First-principles data

crystal	symmetry	theory	quadrupole coupling size (V) [MHz]	highest NQR line (V) [MHz]
F6FeFrV	#74	r²SCAN+U	10.6	2.26